First-principles data

Within r2SCAN+rVV10, hexagonal CdSe(10-10) deposited on OsSb2(101) is found to have a work per unit area to separate the interface into two free surfaces of 0.915 J/m², a minimum atom–atom distance between film and substrate of 2.67 Å and an interface dipole of 0.257 eV. hexagonal MoS2(0001) deposited on SiC2N4(111) was studied in r2SCAN+rVV10, where its work per unit area to separate the interface into two free surfaces equals 0.0561 J/m², its minimum atom–atom distance between film and substrate equals 2.30 Å and its interface dipole equals -0.743 eV. Within r2SCAN+rVV10, LiBr(100) deposited on ThNiSn(110), coincidence cell 2 is found to have a work per unit area to separate the interface into two free surfaces of 0.631 J/m², a minimum atom–atom distance between film and substrate of 2.66 Å and an interface dipole of -0.300 eV. Within r2SCAN+rVV10, Fdd2 PtF4(100) on P63/mmc AgCoO2(0001) is found to have a work per unit area to separate the interface into two free surfaces of 1.91 J/m², a minimum atom–atom distance between film and substrate of 2.21 Å and an interface dipole of 6.50 eV. Within r2SCAN+rVV10, La4O4Se3(100) deposited on TlErS2(0001) is found to have a work per unit area to separate the interface into two free surfaces of 0.462 J/m², a minimum atom–atom distance between film and substrate of 3.12 Å and an interface dipole of 0.433 eV. Within r2SCAN+rVV10, P63cm GdInO3(11-20) on P63/mmc MoTe2(0001) is found to have a work per unit area to separate the interface into two free surfaces of 0.442 J/m², a minimum atom–atom distance between film and substrate of 2.98 Å and an interface dipole of 0.452 eV. I41/amd Sn(100) on Pm-3m HfIr3(111) was studied in r2SCAN+rVV10, where its work per unit area to separate the interface into two free surfaces equals 2.84 J/m², its minimum atom–atom distance between film and substrate equals 2.58 Å and its contact potential difference Φ(Sn) − Φ(HfIr3) equals -0.772 eV. Within r2SCAN+rVV10, Al(100) deposited on PbSe(100) (remark: this method failed a lab check: work of separation) is found to have a work per unit area to separate the interface into two free surfaces of 0.690 J/m². Al(110) deposited on Nb3Sn(110), coincidence cell 4 was studied in r2SCAN+rVV10, where its work per unit area to separate the interface into two free surfaces equals 4.43 J/m², its minimum atom–atom distance between film and substrate equals 2.66 Å and its contact potential difference Φ(Al) − Φ(Nb3Sn) equals 0.333 eV. Sr2In2O5(100) deposited on LaCuOSe(100) was studied in r2SCAN+rVV10, where its work per unit area to separate the interface into two free surfaces equals 1.24 J/m², its minimum atom–atom distance between film and substrate equals 2.03 Å and its interface dipole equals 0.533 eV. Cmcm HfTe5(010) on P6/mmm SrAg5(10-10) was studied in r2SCAN+rVV10, where its work per unit area to separate the interface into two free surfaces equals 0.958 J/m², its minimum atom–atom distance between film and substrate equals 2.59 Å and its contact potential difference Φ(HfTe5) − Φ(SrAg5) equals 1.34 eV. Within r2SCAN+rVV10, Im-3m Mo(100) on Fm-3m Ar(111), fit 4 (remark: this method failed a lab check: work of separation) is found to have a work per unit area to separate the interface into two free surfaces of 0.175 J/m². V2AlC(0001) deposited on NbGe2(0001) was studied in r2SCAN+rVV10, where its work per unit area to separate the interface into two free surfaces equals 5.43 J/m², its minimum atom–atom distance between film and substrate equals 2.60 Å and its contact potential difference Φ(V2AlC) − Φ(NbGe2) equals 0.623 eV. Pm-3m SrHg(110) on P-6m2 WC(10-10) was studied in r2SCAN+rVV10, where its work per unit area to separate the interface into two free surfaces equals 2.30 J/m², its minimum atom–atom distance between film and substrate equals 2.48 Å and its contact potential difference Φ(SrHg) − Φ(WC) equals -2.49 eV. LaRu2(100) deposited on Si(100) was studied in r2SCAN+rVV10 (remark: this method failed a lab check: work of separation), where its work per unit area to separate the interface into two free surfaces equals 4.12 J/m². Ca4Al6O13(100) deposited on BaAgP(10-10) was studied in r2SCAN+rVV10, where its work per unit area to separate the interface into two free surfaces equals 1.19 J/m², its minimum atom–atom distance between film and substrate equals 2.39 Å and its interface dipole equals -1.64 eV. Within r2SCAN+rVV10, Ru(0001)/Sc2Si2O7(111) (remark: this method failed a lab check: a work of adhesion's change between two substrates) is found to have a reversible work per unit area to separate the interface into two free surfaces of 1.03 J/m², a min(W_sep, 2γ_metal) of 1.03 J/m² and a contact angle (CA) of 133 °. Within r2SCAN+rVV10, Ru(0001) deposited on Pd(111) is found to have a work per unit area to separate the interface into two free surfaces of 5.01 J/m², a minimum atom–atom distance between film and substrate of 2.70 Å and a contact potential difference Φ(Ru) − Φ(Pd) of -0.260 eV. Within r2SCAN+rVV10, Bi2Te3(0001) deposited on WSe2(0001) is found to have a work per unit area to separate the interface into two free surfaces of 0.265 J/m², a minimum atom–atom distance between film and substrate of 3.61 Å and an interface dipole of 0.0225 eV. ScPt3(110) deposited on In2Se3(10-10) was studied in r2SCAN+rVV10 (remark: this method failed a lab check: work of separation), where its work per unit area to separate the interface into two free surfaces equals 2.21 J/m². Within r2SCAN+rVV10, Pm-3m BaNbO3(100) on Fm-3m Ag(100) is found to have a work per unit area to separate the interface into two free surfaces of 1.29 J/m², a minimum atom–atom distance between film and substrate of 2.52 Å and a contact potential difference Φ(BaNbO3) − Φ(Ag) of -1.83 eV. Within r2SCAN+rVV10, Fd-3m MgAl2O4(111) on P63/mmc WSe2(0001) is found to have a work per unit area to separate the interface into two free surfaces of 0.742 J/m², a minimum atom–atom distance between film and substrate of 2.41 Å and an interface dipole of -0.305 eV. Within r2SCAN+rVV10, Ta2C(0001) deposited on Ta2AlC(0001) is found to have a work per unit area to separate the interface into two free surfaces of 7.02 J/m², a minimum atom–atom distance between film and substrate of 3.01 Å and a contact potential difference Φ(Ta2C) − Φ(Ta2AlC) of -0.0956 eV. Within r2SCAN+rVV10, P63/mmc Cr2AlC(0001) on I-43m Pd16S7(110) is found to have a work per unit area to separate the interface into two free surfaces of 3.95 J/m², a minimum atom–atom distance between film and substrate of 2.22 Å and a contact potential difference Φ(Cr2AlC) − Φ(Pd16S7) of -0.743 eV.